Calculated properties

Within r2SCAN meta-GGA, LaScGa2 (P4/mmm) (+0.5% uniaxial strain along [001]) is found to have a minimum optical phonon frequency ω_min at the Γ point (imaginary modes negative) of 82.84 1/cm. Within DFT (PBEsol), Be3MgSeTe3 (R3m) is found to have a minimum optical phonon frequency ω_min at the Γ point (imaginary modes negative) of 34.81 1/cm, an average high-frequency dielectric constant of 6.959, a mean long-wavelength refractive index of 2.638 and a refractive index difference n_e − n_o of 0.018. Within r2SCAN meta-GGA, ordered Mg0.25Zn0.75Se0.75Te0.25 (P3m1) is found to have a minimum optical phonon frequency ω_min at the Γ point (imaginary modes negative) of 40.10 1/cm. Within DFT (PBEsol), cubic BaF2 (Fm-3m) (-3% biaxial strain in the (001) plane) is found to have a minimum optical phonon frequency ω_min at the Γ point (imaginary modes negative) of 195.4 1/cm, a κ_l,avg (300 K) of 9.750 W m-1 K-1, a phonon thermal conductivity perpendicular to the c-axis at 300 K of 9.503 W m-1 K-1, a κ_ph ∥ c at 300 K of 10.24 W m-1 K-1 and a mean κ_lat of the monoisotopic crystal at T = 300 K of 9.783 W m-1 K-1. Experimentally, unstrained BaF2 (Fm-3m) has a thermal conductivity of 0.109 W/(cm K) (single crystal, 305 K). Experimentally, unstrained BaF2 (cubic, Fm-3m) has a thermal conductivity of 11.7 W/(m K) (286 K). Within r2SCAN+D3(BJ), HfSnS2Te2 (P3m1) (+3% uniaxial strain along [11-20], other dimensions held) is found to have a minimum optical phonon frequency ω_min at the Γ point (imaginary modes negative) of 15.00 1/cm. CaCdO2 (P4/mmm) was studied in HSE12, where its minimum optical phonon frequency ω_min at the Γ point (imaginary modes negative) equals 139.4 1/cm. Mg2CdHg4S7 (R3m) (+1% biaxial strain in the (0001) plane) was studied in HSE06 hybrid DFT, where its minimum optical phonon frequency ω_min at the Γ point (imaginary modes negative) equals 18.98 1/cm. Within r2SCAN meta-GGA, FrPtF6 (R-3m) (+1% biaxial strain in the (0001) plane) is found to have a minimum optical phonon frequency ω_min at the Γ point (imaginary modes negative) of 43.22 1/cm. BePb3S3Se (R3m) was studied in DFT (PBEsol), where its minimum optical phonon frequency ω_min at the Γ point (imaginary modes negative) equals -238.7 1/cm. Sn2Sc2Te5 (P-3m1) was studied in rVV10, where its minimum optical phonon frequency ω_min at the Γ point (imaginary modes negative) equals 31.94 1/cm. Within PET-OMat-S (machine-learned potential), Al2In (C2/m) is found to have a minimum optical phonon frequency ω_min at the Γ point (imaginary modes negative) of 84.18 1/cm. Within r2SCAN meta-GGA, NiAs-type niobium monosulfide is found to have a minimum optical phonon frequency ω_min at the Γ point (imaginary modes negative) of 145.8 1/cm.